First-principles data

Calculations on Hf₃InN₂ in P6₃/mmc, hexagonal with r2SCAN yield a calculated density of 12.53 g cm⁻³, an E_hull (compound itself excluded from the hull) of 27 meV atom⁻¹, a cohesive energy per atom of 6.55 eV atom⁻¹ and a DOS(EF) of 0.39 per eV per atom.